First-principles data

conversion of surface-bound cyclo[CCCH2CH2CCCH2CH] to cyclo[CCCH2CH2CCCHCH] by O adatoms, with OH* as co-product, on Ru(0001) by rev-vdW-DF2 (remark: not checked against measurements) => reaction energy at infinite separation of the adsorbed species 0.45 eV
gas-phase dissociation GeMe2(SiH3)⁻ → GeMe(SiH3) + CH3⁻ by ωB97M-V//ωB97X-D3(BJ) (remark: not checked against measurements) => dissociation energy at 0 K 3.79 eV
defect-pyrochlore-type CdZrO3, relaxed to zero stress by DFT-LDA (remark: not checked against measurements; the defect-pyrochlore cell is probably only metastable; the defect-pyrochlore cell's phonons weren't tested) => total energy referenced to the perovskite polymorph 1873.8 meV per formula unit
extra cobalt atom in organosilicate glass (SiCOH) in which every Si bears one methyl group, q = 0, average of the lowest-energy sites of the cells by r2SCAN+rVV10 on r2SCAN geometries (remark: not checked against measurements; the glass is a bond-switching model) => solution energy relative to bulk Co 3.40 eV, E_sol (ref. free Co atom) -1.49 eV
gaseous Mo(CO)5(PF3)⁺, doublet, cation of: pentacarbonyl(trifluorophosphine)molybdenum by ωB97X-D3(BJ) => r(Mo-C) (center to ligand) 2.115 Å, Mo–P interatomic distance 2.412 Å, narrowest C–Mo–C angle 86 deg, largest C–Mo–C bond angle 179 deg, minimum bond angle θ(C–Mo–P) 86 deg, largest carbon–molybdenum–phosphorus bond angle 179 deg
clean (0001)-oriented α-Al2O3 surface, surface O atom (bonded to 2 Al, and to Si of the adsorbate; 0.4 Å above the adsorbate-free surface's top heavy atom) beside reacted SiHMe3 (split into C2H7Si (on Al and O) and CH3 (on Al)), adsorption density 0.73 nm⁻² by r2SCAN ΔSCF on r2SCAN+rVV10 geometries (remark: its lab check passed, but had no case like this; other products may be lower) => O 1s XPS binding energy referred to the vacuum level of the surface before adsorption and calibrated to a single measured peak 536.82 eV, O 1s core-level shift with respect to the substrate line 1.48 eV, O 1s core-level shift excluding final-state screening, relative to the same line of the substrate 1.44 eV, final-state contribution to the O 1s core-level shift relative to the substrate peak 0.04 eV
amorphous SiO2 with 4.1 OH per nm², C atom (in a molecule with no bond to the surface; bonded to O and Co; one of 6 alike) of intact adsorbed dicobalt hexacarbonyl tert-butylacetylene, coverage 0.69 per nm² by r2SCAN ΔSCF on r2SCAN+rVV10 geometries (remark: not checked against measurements; one small patch, and a learned potential made the glass; the surface is metastable, as it has a lower form; less sure, as electrons probably drifted into a level that the hole pulls down) => core-level C 1s binding-energy shift (relative to C bonded to O and Co in gaseous CCTBA) -0.49 eV, final-state (screening) part of the C 1s shift (relative to C bonded to O and Co in gaseous CCTBA) -0.57 eV
aluminum nitride by rev-vdW-DF2 (remark: not checked against measurements) => Gibbs free energy of formation at 200 °C from solid Al and N2 gas at 1 bar (harmonic approximation) -1.286 eV per atom, Gibbs free energy of formation at 300 °C from solid Al and N2 gas at 1 bar (harmonic approximation) -1.232 eV per atom, Gibbs free energy of formation at 400 °C from solid Al and N2 gas at 1 bar (harmonic approximation) -1.178 eV per atom
SnNi3 (Pmmn), r²SCAN meta-GGA geometry, axes labelled b, c, a from longest to shortest by GGA-PBEsol => mean Fermi velocity vF 4.14 ×10⁵ m/s
interstitial H in amorphous In-Ga-Zn oxide (In:Ga:Zn = 1:1:2), 162-atom sample no. 4, Fermi level at the conduction band minimum, against ½H2 by HSE06 (relaxed in HSE06) (remark: a learned potential made the glass; the activation energy is too high, to judge by measurements) => formation plus migration energy for long-range diffusion, from the lowest-energy site, charge state +1 0.31 eV
interstitial oxygen in amorphous indium gallium zinc oxide (In:Ga:Zn = 3:1:1), peroxo site, q = 0 geometry: d(O–Ga) = 1.97 Å, d(O–In) = 2.19 Å, d(O′–Zn) = 2.01 Å, d(O′–In) = 2.20 Å by HSE (remark: a learned potential made the glass; not checked against measurements, and a related check on crystals missed; a single hole may be bound too weakly; one site in one model; a lower form of another sort isn't counted) => Ec − ε(0/-1) -0.33 eV, Ec − ε(-1/-2) 1.08 eV, ε(0/-1) − Ev 2.32 eV, ε(-1/-2) − Ev 0.92 eV
interstitial hydrogen in amorphous indium gallium zinc oxide (In:Ga:Zn = 1:1:4), structure 4, 156 atoms per cell by DD-PBE0 + transition-state theory with r2SCAN prefactors (remark: a learned potential made the glass; the activation energy is too high, to judge by measurements) => diffusion activation energy of the defect (charge state +1, 100–400 °C) 1.07 eV, common logarithm of the pre-exponential diffusion constant D₀ in cm² s⁻¹, charge state +1, 100 to 400 °C -1.2
ligand dissociation step AlH(Me-amd)(ad) → AlH(ad) + Me-amd(ad) on the Al/Co-terminated (110) face of CoAl, Me-amd: N,N'-dimethylacetamidinate by optB88-vdW//rev-vdW-DF2 (remark: this method puts whole depositions too far uphill) => reaction energy at infinite separation of the adsorbed species 0.79 eV
amorphous oxide with a metal composition of In:Ga:Zn = 10:1:1, O atom (neighbours In at 2.16 Å (which has 5 O), In at 2.16 Å (6 O), In at 2.19 Å (5 O), In at 2.29 Å (5 O)), defect-free, melt-quenched sample 3 by HSE06 ΔSCF on r2SCAN geometries (remark: not checked against measurements; a learned potential made the glass) => oxygen 1s core-level binding energy minus its mean value in the film without defects -0.04 eV
gaseous YI3 by PBE0-D3(BJ) => magnitude of the dipole moment 0.01 D, E_HOMO -7.73 eV, calculated HOMO–LUMO gap 4.80 eV, zero-point correction 4.4 kJ mol⁻¹, standard molar entropy at 298 K 389 J/(mol K), harmonic ν̃ of the most intense IR band 245 cm^-1
aqueous cleavage of the Si-N bond of Si(OH)2-NH in the ring Si(OH)2NH(SiH2NH)3 (a cluster model of silicon nitride) by HF with H3O⁺, 1 M pre-complexed etchant, +3 explicit H2O, associative route by B3LYP-D4/C-PCM (remark: this method missed its lab check; ωB97M-V's Si-N barriers are far below those from measured etch rates) => Gibbs free energy increase at 25 °C between the two points that define the ωB97M-V barrier 28.5 kJ mol⁻¹
[Cd(C5H7O2)(H2O)5]⁺ dissolved in water, pentagonal bipyramidal, singlet, ligand bound by 2 carbonyl O; ligand, in any protonation state: acetylacetonate by B3LYP-D4/C-PCM with no outer waters => shortest bond length from Cd to the ligand's carbonyl O 2.321 Å, longest bond length from Cd to the ligand's carbonyl O 2.329 Å, distance from Cd to the nearest coordinated water oxygen 2.356 Å, largest Cd–Ow bond distance 2.488 Å
initially bare Si0.5Ge0.5(100), with buckled dimers (p(2×2)), after adsorbing 3.3 HF per nm², removal of one surface atom as GeH(g), 1.23 nm² cell by rev-vdW-DF2//r2SCAN+rVV10 (remark: not checked against measurements; an upper bound; one random arrangement of the alloy) => minimum removal energy over the sites sampled, any ligands coming from the surface 5.21 eV
adatom of Au on free-standing monolayer WS2 (2H) under 2% biaxial compression by HSE (remark: such values missed their lab check) => ε(+1/0) − Ev 0.40 eV, Ec − ε(+1/0) 2.16 eV, (+1/0) transition level referenced to vacuum -5.64 eV, ε(0/-1) − Ev 2.23 eV, Ec − ε(0/-1) 0.33 eV, (0/-1) transition level referenced to vacuum -3.81 eV
neutral Al–O bond hydrolysis in Al(OH)2(H2O)–OAl(OH)2(H2O) (Al2O3 cluster model) in water, +3 explicit H2O, pure H2O, hydrolysis by ωB97M-V/C-PCM//B3LYP-D4 (remark: this method missed its lab check; the metal has fewer neighbors than in many solids, so may react far more easily than its film; the metal may hold too few waters; ωB97M-V's barriers on metals are below measured ones; forms with a further bridge, which can be much lower, were left out) => overall free-energy barrier ΔG‡ (25 °C, largest climb from the reactants or any earlier minimum) 30.9 kJ mol⁻¹, decadic logarithm of the Eyring–Polanyi rate per bond in s⁻¹ at 25 °C in neat water 7.4
low-density a-InGaZnO4 (ρ = 4.75 g/cm³), O atom (bonded to 2 In and 1 Ga; 3.42 Å from the defect) at an O vacancy holding one H (charge +1; as H on metal; the missing O was bonded to 1 In, 1 Ga and 1 Zn; nearest metals Zn at 1.8 Å, Ga at 2.2 Å, In at 2.2 Å, Ga at 3.2 Å and Zn at 3.7 Å) by r²SCAN (remark: such values missed their lab check; a learned potential made the glass) => C_Q (e²qQ/h) of ¹⁷O 5.49 MHz, EFG asymmetry parameter η 0.10
N3≡Ga• dangling bond near the SiO2/GaN(1-100) interface, 0.7 Å into the GaN from interface 1, total charge 0, reaction: Ga• + H2 → Ga-H + H by r²SCAN (remark: one path at one site in one model; the end was held apart, and is no minimum; not checked against measurements) => ΔE = E_final − E_initial 0.94 eV
hydrogenated amorphous silicon, with 10% H (modelled as H12Si108), reaction Si-Si + H2 → Si-H + H-Si of one molecule with one Si-Si bond, at one 2.34 Å bond picked for a low transition state, with the attacked Si bonded to 4 Si, and the leaving Si to 4 Si at angles of 93°, 104° and 139° to the bond by r2SCAN on r2SCAN+rVV10 geometries (remark: barely checked against measurements; a learned potential made the glass; other bonds change too; some cells of the glass have a lower form; probably about 0.2 eV too low, to judge by coupled cluster on molecules; the highest of 3 saddles) => energy of the activated complex relative to the free gas and the bare glass 0.94 eV
breakdown of CCHCCHO already adsorbed on molybdenum (321) into CCHO* and CHC* by rev-vdW-DF2 => d(C–C) at the saddle point for the bond being cleaved 1.81 Å, transition-state imaginary-mode wavenumber with immobile slab atoms, sign dropped 335 cm^-1, Bader charge on the adsorbate in the transition state (net) -2.67 e, zero-point energy correction to the forward activation energy -0.09 eV
Al-terminated θ-CuAl2(001) with one Cu atom 3.5 Å below the surface replaced by Ga by r2SCAN+rVV10 on rescaled rev-vdW-DF2 geometries (remark: the same calculation in rev-vdW-DF2 missed its lab check on pure metals) => reaction energy of Ga-for-Cu substitution by GaH3 gas, with 3/2 H2(g) and solid Cu as by-products -0.63 eV
pair of neutral Cr and Xe atoms in vacuum, ΔE = E_pair − ΣE_atom, lowest electronic state identified by scalar-relativistic LDA (remark: not checked against measurements) => interaction energy at a separation of 0.3 Å 8133.0 eV, interaction energy at a separation of 0.35 Å 5499.5 eV, interaction energy at a separation of 0.4 Å 3870.8 eV, interaction energy at a separation of 0.45 Å 2799.2 eV, interaction energy at a separation of 0.5 Å 2031.8 eV, interaction energy at a separation of 0.6 Å 1100.0 eV
reaction 6 Al(N(CH3)2)3(g) + 1/2 [ScI3]2(g) → Al3Sc(s) + 3 AlI(g) + 18 CH3NCH2(g) + 9 H2(g) by rev-vdW-DF2 (remark: this method missed its lab check, putting depositions too far uphill) => electronic contribution to the reaction energy 30.61 eV, reaction free energy ΔG(T = 200 °C, pi = 1 bar for each gas) 10.37 eV, reaction free energy ΔG(T = 300 °C, pi = 1 bar for each gas) 6.84 eV, reaction free energy ΔG(T = 400 °C, pi = 1 bar for each gas) 3.30 eV
amorphous HfO2 with 6.7 OH/nm², reaction [C5H7O2]* + Hf(MeCp)2Me(OMe) → Me* + [C5H7O2]Hf(MeCp)2(OMe)* (Hf(MeCp)2Me(OMe) = methoxo(methyl)bis(methylcyclopentadienyl)hafnium) at a full inhibitor layer of acetylacetone (enol) (bound by Hacac + OH* → C5H7O2* + H2O; 3.3 per nm²), less one molecule per cell,, 1.19 nm² surface unit cell, gas-phase pressure of 10 Pa by transition-state theory on optB88-vdW//r2SCAN+rVV10 (remark: not checked against measurements; a product has no bond to the surface, and might desorb; one patch of a glass that a learned potential made; the product can fall back, so it assumes a further step that takes 1 s; with estimated vibrations) => log₁₀ of the net reaction rate per surface site (s⁻¹) at 150 °C, side reactions ignored -21.1, log₁₀ of the net reaction rate per surface site (s⁻¹) at 250 °C, side reactions ignored -19.0, log₁₀ of the net reaction rate per surface site (s⁻¹) at 350 °C, side reactions ignored -18.7
V_O defect in amorphous In-Ga-Zn oxide, In/Ga/Zn = 1/4/1, N = 174 atoms, sample 6, EF − E_CBM = 0, with respect to ½O2 by HSE06 (relaxed in HSE06) (remark: a learned potential made the glass; not checked against measurements) => formation energy at the most stable site in charge state +2 3.38 eV, formation energy at the most stable site in charge state 0 2.67 eV
tungsten (Pm-3n), H–vacancy complex, energetically most favorable W site, H adjacent to 4 W by r²SCAN => partial charge on hydrogen from Bader analysis -0.39 e, Bader atomic volume of hydrogen 4.7 Å^3
Al–ligand bond scission in Al(CH3CH(CH2)CH3)F* yielding AlF* and CH3CH(CH2)CH3* on the Al/Ni-terminated (110) surface of NiAl by harmonic transition-state theory on optB88-vdW//rev-vdW-DF2 (remark: the same calculation in rev-vdW-DF2 missed its lab check on barriers) => base-10 logarithm of the forward reaction rate constant in s⁻¹ at 200 °C 3.5, base-10 logarithm of the forward reaction rate constant in s⁻¹ at 300 °C 5.0, base-10 logarithm of the forward reaction rate constant in s⁻¹ at 400 °C 6.1, log10 of the site-normalized backward rate constant in s⁻¹ at unit coverages, 300 °C 11.5
C_In point defect in suspended monolayer InSe by HSE (remark: such sites, shapes and spins missed their lab check) => N_↑ − N_↓ (q = -1) 0.0 Bohr magnetons, C–Se bond length to the nearest neighbor (q = -1) 2.00 Å, Bader charge of the C atom in charge state -1 -0.85 e